Calculated properties

With DFT-HSE06, we obtain for a Mg substitutional on Si complexed with an As substitutional on Si (MgSi–AsSi) in α-quartz silicon dioxide (P3221) (charge 0, spin 1/2, about C1 symmetry, nucleus: O with 2 Si at 1.61 to 1.63 Å, 5.03 Å from the atom with the most spin) (remark: HSE06, which gave the structure, may spread the hole too far) a Np↑ − Np↓ in the atom's PAW sphere of 0.021 electrons. Calculations on N at an interstitial site complexed with N at an interstitial site (N_i–N_i) in monoclinic hafnia (charge +1, spin 1/2, about C1 symmetry, nucleus: N with 1 N at 1.31 Å, 1 O at 1.44 Å and 3 Hf at 2.31 to 2.64 Å, part of the defect, 1.31 Å from the atom with the most spin) with DFT-HSE06 (remark: this charge is never the stable one) yield a Np↑ − Np↓ in the atom's PAW sphere of 0.192 electrons.